DFT results

| Compound | System | Method | Remark | Result |
|---|---|---|---|---|
| an isolated pair of neutral Fe and I atoms | lowest electronic state found, relative to the separate atoms | scalar-relativistic MP2 | not checked against measurements | interatomic potential at 2 Å -0.082 eV |
| an isolated pair of neutral Ne and Co atoms | lowest electronic state found, relative to the separate atoms | scalar-relativistic PBE0 | not checked against measurements | interatomic potential at 1.6 Å 2.768 eV; interatomic potential at 1.8 Å 1.325 eV; interatomic potential at 2 Å 0.757 eV; interatomic potential at 2.2 Å 0.483 eV; interatomic potential at 2.4 Å 0.300 eV; interatomic potential at 2.6 Å 0.180 eV |
| C–Cs pair (neutral atoms, isolated) | most stable electronic state found, E = 0 for the dissociated atoms | scalar-relativistic Hartree-Fock | not checked against measurements | interatomic potential at 1.6 Å 6.752 eV; interatomic potential at 1.8 Å 3.549 eV; interatomic potential at 2 Å 1.245 eV; interatomic potential at 2.2 Å -0.234 eV |
| Cr–Re pair (neutral atoms, isolated) | most stable electronic state found, E = 0 for the dissociated atoms | scalar-relativistic LDA | not checked against measurements | interatomic potential at 0.7 Å 668.1 eV; interatomic potential at 0.8 Å 371.0 eV; interatomic potential at 0.9 Å 210.1 eV |
| Ga–Ta pair (neutral atoms, isolated) | most stable electronic state found, E = 0 for the dissociated atoms | scalar-relativistic CCSD(T) | not checked against measurements; lacks spin-orbit coupling, which matters here | interatomic potential at 1 Å 167.8 eV; interatomic potential at 1.1 Å 106.2 eV; interatomic potential at 1.2 Å 68.01 eV; interatomic potential at 1.3 Å 44.04 eV; interatomic potential at 1.4 Å 28.54 eV; interatomic potential at 1.5 Å 18.48 eV |
| an isolated pair of neutral K and Kr atoms | lowest electronic state found, relative to the separate atoms | scalar-relativistic LDA | not checked against measurements | interatomic potential at 1.2 Å 66.12 eV; interatomic potential at 1.3 Å 47.70 eV; interatomic potential at 1.4 Å 34.96 eV; interatomic potential at 1.5 Å 25.44 eV; interatomic potential at 1.6 Å 18.48 eV; interatomic potential at 1.8 Å 9.597 eV |
| an isolated pair of neutral Ne and Si atoms | lowest electronic state found, relative to the separate atoms | scalar-relativistic MP2 | not checked against measurements | interatomic potential at 0.1 Å 10475.7 eV; interatomic potential at 0.125 Å 7359.0 eV; interatomic potential at 0.15 Å 5443.2 eV; interatomic potential at 0.2 Å 3256.6 eV; interatomic potential at 0.25 Å 2068.7 eV; interatomic potential at 0.3 Å 1369.0 eV |
| an isolated pair of neutral Ba and W atoms | lowest electronic state found, relative to the separate atoms | scalar-relativistic PBE0 | not checked against measurements; lacks spin-orbit coupling, which matters here | interatomic potential at 2 Å 2.678 eV; interatomic potential at 2.2 Å 0.470 eV; interatomic potential at 2.4 Å -0.482 eV; interatomic potential at 2.6 Å -0.832 eV |